First-principles data

Crystal & System & Method & Remark & Bader atomic charge q(Cl) in the electronic ground state [e] & Atoms-in-molecules (AIM) charge on Cl with the core vacancy present and its charge counted [e] & Bader electrons gained by the adsorbate upon core-hole creation (overestimates the charge transfer) & Difference between the highest and lowest initial-state Cl 2p3/2 shifts of like atoms [eV] \\
\hline
SiO$_{2}$(101) (α-cristobalite, single SiOH: 4.9 nm⁻²) & Cl atom (in Cl3H2NTa; bonded to Ta; accepting an H bond from O; one of 3 alike) of the adsorbed product of the step O-TaCl4* + NH3 → O-TaCl3(NH2)* + HCl (earlier: TaCl5 binds at O-H and loses Cl as HCl), coverage 0.61 per nm² & r²SCAN on r²SCAN+rVV10 geometries & the product may have lower forms & -0.61 & 0.07 & 0.14 & 0.21 \\